Calculated properties

With HSE06, we obtain for a (100) surface slab of barium copper oxide (Ba2Cu2O3) (~13 Å thick, indexed on the ordered crystal's axes) a calculated Eg of 3.3 eV.